Calculated properties

compound  system  theory  remark  ²⁹Si isotropic hyperfine coupling constant [MHz]  anisotropic HF interaction constant b for ²⁹Si (defined by A∥ = a + 2b) [MHz]
diamond cubic Si  complex of Te on a lattice site and a monovacancy, charge +1, spin 1/2, about Cs symmetry, nucleus: Si with 3 Si at 2.34 Å, with the most spin  PBEsol on HSE06 geometries  the isotropic part lacks core polarization  -215  -41.4